Calculations on an As dopant on a Se site (As_Se) (site 1 of 3) in ZnBe2Se3 (space group Cc, no. 9) (1 in 18) with r2SCAN yield a substitution energy of 2.4 eV. With rev-vdW-DF2, we obtain for a Ba dopant on a Cs site (Ba_Cs) in CaCs2F4 (space group I4/mmm, no. 139) (1 in 10) (remark: doubtful: it includes the strain energy of another functional's geometry) a substitution energy of 0.8 eV. Calculations on Zn substituting for Ga (site 2 of 8) in Ga8Se5S3 (space group P3m1) (1 in 24) with LDA (remark: doubtful: it includes the strain energy of another functional's geometry) yield a substitution energy of 0.5 eV. With HSE06, we obtain for Sb substituting for Ge (site 1 of 2) in HfCo4Ge6 (space group I-42m) (1 in 18) a substitution energy of 0.9 eV. With r2SCAN+SOC, we obtain for a Pd dopant on an Au site (Pd_Au) (12-fold site) in Au6CaGe2 (space group P4/mmm, no. 123) (1 in 24) (remark: doubtful: it includes the strain energy of another functional's geometry) a substitution energy of -0.3 eV. With PBEsol, we obtain for Sr substituting for Zr in orthorhombic CaZrO3 (space group Pnma) (1 in 8) a substitution energy of 8.2 eV. With r2SCAN, we obtain for a Ga dopant on a Si site (Ga_Si) in InLa2Si2 (space group P4/mbm, no. 127) (1 in 12) a substitution energy of 0.1 eV. Calculations on V substituting for Hf in HfFe4Pt (space group F-43m) (1 in 4) with PET-OMat-S (machine-learned potential) yield a substitution energy of 1.1 eV. With PET-OMat-S (machine-learned potential), we obtain for In substituting for Cd (site 2 of 5) in Cd5ZnS3Te3 (space group Cm) (1 in 15) a substitution energy of 0.6 eV. With r2SCAN, we obtain for a Cu dopant on an Ir site (Cu_Ir) in Rh3Ir3Mo2 (space group P-6m2, no. 187) (1 in 9) a substitution energy of 1.0 eV. With AM05, we obtain for a Cl dopant on a N site (Cl_N) in pyrite-type SiN2 (1 in 16) (remark: doubtful: it includes the strain energy of another functional's geometry) a substitution energy of 6.8 eV. With MACE-MPA-0 (machine-learned potential), we obtain for a Sc dopant on an Y site (Sc_Y) in CoYSi (space group P4/nmm, no. 129) (1 in 8) a substitution energy of 0.0 eV.